the reaction CH2C(CH2)NH* → CH2C(CH2)N* + H* on Al-terminated NiAl(100) / optB88-vdW//rev-vdW-DF2 (remark: not checked against measurements) / reaction energy (each species adsorbed separately) -0.79 eV
Ge(110), with one F on each top Ge atom, etch step (*Ge)(*GeF)GeF2 + F(g) → (*GeF)GeF3 + *Ge• (F• breaking the Ge-Ge back bond; once the site has reacted with 1 F2), 1.36 nm² cell / rev-vdW-DF2//r2SCAN+rVV10 (remark: not checked against measurements) / reaction energy (from the separated reactants to the product) -3.67 eV / reaction energy (from the separated reactants to the product, at the best site found) -3.89 eV
reaction Zr(MeCp)2* + H* → Zr(MeCp)* + MeCpH* on Si-terminated ZrSi2(021) (axes c < a < b), MeCpH: 1-methylcyclopentadiene / RPBE//rev-vdW-DF2 (remark: this method puts whole depositions too far uphill) / reaction energy (each species adsorbed separately) -0.01 eV
cyclo[CCH$_2$CH$_2$CHCCHCH$_2$CH]* + O* → cyclo[CCHCH$_2$CHCCHCH$_2$CH]* + OH* on Pt(111) / rev-vdW-DF2 (remark: not checked against measurements) / reaction energy (each species adsorbed separately) -0.04 eV
a-SiO$_2$ surface, OH coverage 4.1 nm⁻², reaction O-H* + O-AlBr2* → (O)2AlBr* + HBr (later ligand exchange; following O-H* + AlBr3 → O-AlBr2* + HBr; the grafted Al is bonded to one O and one OH of the surface), in-plane supercell area 1.45 nm² / HSE06-D3(BJ)//r2SCAN+rVV10 (remark: not checked against measurements; one patch of a glass that a learned potential made; other bonds change too) / reaction energy (to the separated products) 1.88 eV / reaction energy (to the adsorbed products, before desorption) 1.00 eV / desorption energy of the gaseous product 0.87 eV
decomposition of N$_2$H$_4$* to NH$_2$NH* + H* over Ir(111) in the presence of coadsorbed cyclopentadienyl (Cp) at 1.9 nm⁻², slab cell with a surface area of 1.61 nm² / r2SCAN+rVV10//rev-vdW-DF2 (remark: not checked against measurements; the layer has a lower arrangement that the search missed) / reaction energy (each species adsorbed separately) -0.36 eV
reaction Al(N(CH3)2)I2* → AlI2* + N(CH3)2* on Al/Cu-terminated θ-CuAl2(101) / rev-vdW-DF2 (remark: this method puts whole depositions too far uphill) / reaction energy (each species adsorbed separately) 0.40 eV
the reaction H2* → 2 H* on Al/Rh-terminated RhAl(110) precovered with 3.0 N(CH3)2 per nm², 1.01 nm² cell / RPBE//rev-vdW-DF2 (remark: not checked against measurements; it may split as it lands) / reaction energy (each species adsorbed separately) -0.56 eV
formation of CH$_3$CH(CH$_3$)O* and SiI* from SiIOCH(CH$_3$)$_2$* on (021)-oriented C49-TiSi$_2$ with silicon termination (axis convention a < c < b) / rev-vdW-DF2 (remark: not checked against measurements) / reaction energy (each species adsorbed separately) -0.72 eV
CH$_3$OH* → CH$_3$* + OH* on Rh(111) precovered with 11.9 F atoms/nm², slab cell with a surface area of 1.01 nm² / rev-vdW-DF2 (remark: not checked against measurements) / reaction energy (each species adsorbed separately) 1.16 eV
reaction ZrCpCl2* + AlH3Cl* → ZrHCpCl2* + AlH2Cl* on Al-terminated D023-ZrAl3(110) / r2SCAN+rVV10//rev-vdW-DF2 (remark: this method puts whole depositions too far uphill) / reaction energy (each species adsorbed separately) -0.55 eV
reaction TiCp2(NH)* → TiCp(NH)* + (Cp)* on N/Ti-terminated TiN(100) / RPBE//rev-vdW-DF2 (remark: this method puts whole depositions too far uphill) / reaction energy (each species adsorbed separately) -0.14 eV
BPSG with an atomic ratio B:P:Si = 3:2:14 (modeled as Si$_{28}$B$_6$P$_4$O$_{75}$), reaction Si-O + CH3OH → Si-OCH3 + H-O of one molecule with one Si-O bond, for one representative 1.6 Å Si–O bond, attacked Si coordinated by 4 O, leaving O by 2 Si, Si–O–Si angle 138° / rev-vdW-DF2 on r2SCAN+rVV10 geometries (remark: the same calculation in r2SCAN+rVV10 missed its lab check on reaction energies; the glass is a bond-switching model) / reaction energy (from the free gas and the empty glass, negative if favourable) 0.49 eV
HCHO* → CH$_2$* + O* on Ru(0001) already carrying 5.9 × 10¹⁴ CH$_3$/cm², slab cell with a surface area of 1.02 nm² / RPBE//rev-vdW-DF2 (remark: not checked against measurements) / reaction energy (each species adsorbed separately) -0.90 eV
GaF$_3$(01$\bar{1}$2) with a single extra GaF$_3$ formula unit, ligand transfer F* + HCl → Cl* + HF, which hands Cl to the added Ga atom (originally bonded to 6 F), 2.01 nm² slab cell / RPBE//r2SCAN+rVV10 (remark: not checked against measurements; a surface atom is also pulled from its site) / reaction energy (from the separated reactants to the adsorbed products, before desorption) -1.27 eV
pristine TiO$_2$-terminated (001) facet of SrTiO$_3$ in its tetragonal phase, etch step SOCl2(g) → 2 Cl (each on 1 Ti) + SO (on 2 O and 1 Ti) (SOCl2 breaking its S-Cl bond), 1.21 nm² slab cell / RPBE//r2SCAN+rVV10 (remark: not checked against measurements) / reaction energy (from the separated reactants to the product) -1.95 eV